Simulation summary

Compound, Space group, Case, Functional, Remark, Result
F on O's site in amorphous InGaZnO4 of low density (5.24 g/cm³), -, "at an O site originally bonded to Ga at 1.86 Å, Ga at 1.90 Å, Zn at 2.03 Å, Zn at 2.27 Å, Fermi level at the conduction band minimum, against ½F2 and ½O2", HISS, "a learned potential made the glass; not checked against measurements; one site in one model; the ion has left its site, so it's more like an interstitial near a neutral vacancy", energy required to form the defect in charge state -1 0.48 eV
substitutional fluorine impurity (F_O) in amorphous In-Ga-Zn-O of composition In:Ga:Zn = 1:3:6, -, "at an O site originally bonded to Ga at 1.87 Å, Zn at 1.97 Å, Zn at 2.05 Å, Zn at 2.05 Å", HSE06 (relaxed in HSE06), "a learned potential made the glass; not checked against measurements; one site in one model; the ion has left its site, so it's more like an interstitial near a neutral vacancy; includes a lasting rearrangement of the glass", (-/+) level's depth below the conduction band minimum -0.70 eV
surface step (CH3)3CNH2* + O* → CH3C(CH2)(CH3)NH2* + OH* on the (110) face of tungsten, -, -, rev-vdW-DF2, not checked against measurements, reaction energy for separately adsorbed reactants and products 0.62 eV
a-In-Ga-O (cation ratio In:Ga = 2:1), -, "O atom (bonded to 4 In; 3.21 Å from the defect) at an O vacancy (charge 0; the missing O was bonded to 4 In; nearest metals In at 1.9 Å, In at 2.1 Å, In at 2.2 Å, In at 2.6 Å and In at 3.6 Å)", r²SCAN, not checked against measurements; a learned potential made the glass; it may ionize in a larger cell; with the core hole its sign may differ, "O 1s binding energy shift in the initial-state approximation, relative to the O mean in the pristine film -0.16 eV; initial-state ΔBE(O 1s) vs. the same atom without the defect 0.06 eV"
"Hf0.5Zr0.5O2 (polar orthorhombic, No. 29) doped with Al and Ta on 12.5% and 12.5% of the cation sites respectively", -, "stress-free, one quasi-random Hf12Zr12Al4Ta4O64 cell, single domain, axis 1 the long one and 3 along the polarization as counted from fluorite", PBEsol, not checked against measurements, C11 200 GPa; C22 337 GPa; C33 314 GPa; C23 92 GPa; C13 20 GPa; C12 65 GPa
"CH3CH(ads) → CH3(ads) + CH(ads) on RhSi(011) with Si termination, MnP structure type, axes b < a < c", -, -, harmonic transition-state theory on r²SCAN+rVV10//rev-vdW-DF2, the same calculation in rev-vdW-DF2 missed its lab check on barriers, "decadic logarithm of the forward rate coefficient in s⁻¹ at 200 °C -7.8; decadic logarithm of the forward rate coefficient in s⁻¹ at 300 °C -4.1; decadic logarithm of the forward rate coefficient in s⁻¹ at 400 °C -1.5; lg(k_rev/s⁻¹) at 300 °C, site-normalised, unit coverages -3.5"
gaseous (COF)2, -, name: oxalyl fluoride, ωB97M-V//ωB97X-D3(BJ), -, O 2p contribution to the orbital occupied by the extra electron at the optimized anion geometry 46 %; C 2p contribution to the orbital occupied by the extra electron at the optimized anion geometry 40 %; F 2p contribution to the orbital occupied by the extra electron at the optimized anion geometry 7 %; excess-electron orbital weight outside the occupied free-atom shells (relaxed anion) 7 %; RMS radius of the excess-electron orbital in the relaxed anion 1.6 Å
ring opening of adsorbed cyclo[C(CC)CCCCHCH] to CCHCHC(CC)CC* on Ru(10-11), -, -, optB88-vdW//rev-vdW-DF2, the same calculation in rev-vdW-DF2 missed its lab check, "E_TS − E_IS, with the adsorbed reactant as initial state 0.86 eV"
the gas-phase dissociative ionization e⁻ + SnI → Sn⁺ + I + 2 e⁻, -, -, B2GP-PLYP-D3(BJ)//ωB97X-D3(BJ), not checked against measurements, 0 K thermochemical threshold energy 9.89 eV
zinc blende SiGe, -, "Se replacing Si, an ordered alloy, net spin 1 μB at charge +1 and 0 μB at charge 0", HISS, "from an extrapolated curve; such barriers missed their lab check, and real ones can be far lower", "E_b,n (classical, CC diagram, q = +1 before capture) 0.98 eV"
Al(CH3)I2(ads) on Mo(110), -, -, r²SCAN+rVV10//rev-vdW-DF2, "the same calculation in rev-vdW-DF2 missed its lab check; a bond is so stretched that an adsorbate may be little more than its pieces; a pose with a barely broken bond is lower; some starts fell apart, so it may be short-lived", "ΔE_ads (negative for stable adsorption) -4.55 eV; formation energy referenced to solid Al and gas-phase CH4, HI and H2 -5.87 eV"
the reaction HCN* → CH* + N* on Al-terminated RuAl(100), -, -, harmonic transition-state theory on optB88-vdW//rev-vdW-DF2, the same calculation in rev-vdW-DF2 missed its lab check on barriers, "decadic logarithm of the forward rate coefficient in s⁻¹ at 200 °C -2.5; decadic logarithm of the forward rate coefficient in s⁻¹ at 300 °C 0.3; decadic logarithm of the forward rate coefficient in s⁻¹ at 400 °C 2.3; lg(k_rev/s⁻¹) at 300 °C, site-normalised, unit coverages 1.6; log10 of the reaction probability per incident gas molecule at 300 °C -4.2"
"polar orthorhombic (Pca21) ZrO2 with Ce on 6.25% of the cation sites, with the dopants filling adjacent cation planes in turn, normal to the polar phase's b axis", -, "stress-free, Zr30Ce2O64 cell, uniform polarization reversal with oxygen crossing the cation planes, through Pbcm", HSE06 on r²SCAN+rVV10 geometries, -, calculated E_gap (at the transition state) 4.07 eV
SiMe2(NMe2)2 adsorbed on bare Ti(0001), -, "coverage 0.84 per nm², intact", r²SCAN+rVV10, "the slab's magnetism is unchecked; the slab's magnetism is probably much exaggerated; at best metastable, as a reacted form is lower in r2SCAN+rVV10", "substrate deformation energy E_def,sub 0.40 eV; E(adsorbate in adsorbed geometry) − E(relaxed free adsorbate) 0.70 eV; interaction energy of the strained adsorbate and surface in the distortion/interaction analysis -2.38 eV; nonlocal vdW term of the adsorption energy -0.71 eV"
the gas-phase reaction AlH(N(CH3)2)2 → AlH(N(CH3)2)(CH3N) + CH3, -, -, optB88-vdW//PBE0-D3(BJ), not checked against measurements, 298 K enthalpy of reaction 346.4 kJ/mol
"HF adsorbed on Si(111), with one OH on each top Si atom", -, "coverage 0.87 per nm², intact", r²SCAN+rVV10, an idealized termination, "minimum H-bond length, adsorbate F-H···O (H···acceptor distance) 1.43 Å; largest change in d(F–H) from the free to the adsorbed molecule 0.074 Å"
amorphous In-Ga-Zn oxide (In:Ga:Zn = 5:1:6), -, "O atom (neighbours Zn at 1.96 Å (which has 4 O), Zn at 1.99 Å (4 O), In at 2.05 Å (5 O); 3.53 Å from the defect) at an O vacancy (charge 0; the missing O was bonded to 2 In and 1 Ga; nearest metals Ga at 1.5 Å, In at 1.8 Å, Zn at 3.2 Å, In at 3.3 Å and Zn at 3.4 Å), 1 eV broadening, energy scale calibrated to ZnO's measured peak", r²SCAN with a full core hole, such values missed their lab check; a learned potential made the glass; includes a lasting rearrangement of the glass, "leading-edge position of the O K-edge XAS at σ_abs = 0.25 Mb 531.09 eV; E_centroid (O K-edge XAS, 528–548 eV) 538.32 eV; energy of the 1st of 4 peaks in the oxygen K-edge X-ray absorption spectrum 533.7 eV; O K-edge photoabsorption peak location (no. 2 of 4) 535.5 eV; energy of the 3rd of 4 absorption maxima at the oxygen K edge 539.9 eV; position of the 4th of 4 absorption peaks at the O K edge 544.8 eV"
reaction CH2CHC* → CHCHC* + H* on Si-terminated ZrSi2(021) (axes c < a < b), -, -, harmonic transition-state theory on optB88-vdW//rev-vdW-DF2, the same calculation in rev-vdW-DF2 missed its lab check on barriers, "decadic logarithm of the forward rate coefficient in s⁻¹ at 200 °C 3.5; decadic logarithm of the forward rate coefficient in s⁻¹ at 300 °C 5.2; decadic logarithm of the forward rate coefficient in s⁻¹ at 400 °C 6.3; lg(k_rev/s⁻¹) at 300 °C, site-normalised, unit coverages 0.2"
"ZrO2, o-phase, Pbca, antipolar", -, "clamped to the polar phase's (111) plane at +2% biaxial strain, in its own lowest orientation", r²SCAN+rVV10, not checked against measurements, minimum pseudocubic lattice parameter 5.086 Å; length of the middle pseudocubic axis 5.121 Å; longest pseudocubic axis 5.307 Å
Cu, Fm-3m, "solute W on the (111) surface, unreconstructed, with the B step (close-packed, with a triangular microfacet), on the vicinal (332) surface with terraces 11.7 Å wide, one W per 7.6 Å of step, with W in place of a top-layer Cu atom in the terrace's middle", PBEsol, converged only to about 0.04 eV, ΔΦ relative to the clean surface 0.11 eV
Σ11 (113)[1-10] symmetric tilt grain boundary in diamond-cubic C, -, -, RPA, not checked against measurements; a coarse k-mesh, GB energy 2.530 J/m²
wurtzite Zn0.67Mg0.33O with 4.17% Ca on the cation sublattice, -, "stress-free, one quasi-random Zn30Mg16Ca2O48 cell, single domain", r²SCAN, not checked against measurements, "piezoelectric tensor component e33 1.48 C m⁻²; piezoelectric tensor component e31 -0.63 C m⁻²; piezoelectric tensor component e15 -0.45 C m⁻²; e31,f -1.50 C m⁻²"
Rh(acac)(cod) adsorbed on Rh(111) precovered with 5.7 NH per nm², -, "1.57 nm² cell, acac: acetylacetonate, cod: 1,5-cyclooctadiene", optB88-vdW//rev-vdW-DF2, the same calculation in rev-vdW-DF2 missed its lab check on clean surfaces, ΔE_ads (negative for stable adsorption) -1.59 eV
F in place of one Ir atom 4.4 Å below the Ir(111) surface, -, -, BEEF-vdW on rescaled rev-vdW-DF2 geometries, the same calculation in rev-vdW-DF2 missed its lab check on pure metals, "substitutional formation energy E_f (μ_F from gaseous HF minus 1/2 H2, μ_Ir from bulk solid Ir) 4.51 eV"
SiO on Al-terminated gamma-TiAl(110), -, -, RPBE//rev-vdW-DF2, "the same calculation in rev-vdW-DF2 missed its lab check on binding energies; some starts fell apart, so it may be short-lived", "harmonic ΔG_ads at 200 °C, 10 Pa -1.05 eV; harmonic ΔG_ads at 300 °C, 10 Pa -0.80 eV; harmonic ΔG_ads at 400 °C, 10 Pa -0.56 eV"
"TiO2(101) (anatase, clean surface)", -, "ordered monolayer of the thiol C12H10S (R-SH → RS* + H*, R = biphenyl-4-yl, H* on a surface anion), 5.17 molecules per nm², 2 per cell", BEEF-vdW on rev-vdW-DF2 geometries, this kind of calculation missed its lab check; such changes were mostly too negative, "work function change upon coating (vacuum level shift, no band bending) -1.02 eV"
a-SiO2 (4.1 OH/nm²), -, "reaction [C4H9O3P]H* + RuCp2 → [C4H9O3P]Ru(C5H5)* + CpH (RuCp2 = bis(cyclopentadienyl)ruthenium) at a full inhibitor layer of butylphosphonic acid (bound by BuPO3H2 + OH* → PC4H10O3* + H2O; 3.4 per nm²), less one molecule per cell,, 1.45 nm² cell", r²SCAN+rVV10, one patch of a glass that a learned potential made; the slab has a lower form, "Bader atomic charge of the O atom taking part in the reaction, at the transition state -1.44 e; Bader atomic charge of the H atom taking part in the reaction, at the transition state 0.49 e; Bader atomic charge of the Ru atom taking part in the reaction, at the transition state 0.77 e; Bader atomic charge of the C atom taking part in the reaction, at the transition state -0.18 e"
polar orthorhombic (Pca21) HfO2 with Si on 6.25% of the cation sites, -, "(001) film at 0% biaxial strain, one quasi-random Hf30Si2O64 cell, uniform polarization reversal through the tetragonal structure", r²SCAN, not checked against measurements; the tetragonal structure is distorted, "barrier height for polarization switching 28.8 meV per formula unit; ΔE(reversed − initial), same dopant site occupancy 15.3 meV per formula unit; P_sp (half the switching charge along c) 38.5 μC/cm²"
"SiO2 (amorphous, Si:OH = 6:1, model formula Si36O75H6)", -, "one N2 molecule, at one cell's bottleneck, in a ring of 10 Si and 10 O atoms, centred 2.31 Å from the nearest atom of the undisturbed glass, closest contact N to O 2.62 Å, at the transition state", r²SCAN+rVV10, "the glass is a bond-switching model; the top is approximate, as no saddle converged", q_Bader(molecule) -0.01 e; molecular bond length 1.112 Å; maximum atomic displacement of the glass 0.66 Å; strain energy stored in the glass 0.26 eV
N in-diffusion at Al-terminated Al3Ta(110), -, "1.4 N atoms/nm², from its most stable site up to 2.15 Å deep to that 2.15 to 4.3 Å deep", BEEF-vdW + harmonic transition-state theory on rescaled rev-vdW-DF2 geometries and vibrations, not checked against measurements, log10 of the rate coefficient in 1/s at 200 °C 0.2; log10 of the rate coefficient in 1/s at 300 °C 2.4; log10 of the rate coefficient in 1/s at 400 °C 3.9
"single Zr atom on defective monolayer h-BN (divacancy, free-standing)", -, "where it lands, in a periodic sheet of 70 atoms", r²SCAN+rVV10, -, ε_HOMO relative to E_vac on the atom's side -3.48 eV; E_LUMO vs. vacuum level on the side with the atom -2.54 eV
bare C54-phase TiSi2(001), -, "Si atom (bonded to 2 N and 2 C) of intact adsorbed SiMe2(NMe2)2, coverage 0.64 per nm²", r²SCAN ΔSCF on r²SCAN+rVV10 geometries, "not checked against measurements; the thin slab distorts; the surface is metastable, as it has a lower form", "initial-state part of the Si 2p3/2 shift (relative to Si bonded to 2 N and 2 C in gaseous SiMe2(NMe2)2, after adding the adsorbate-free surface's work function) 1.58 eV"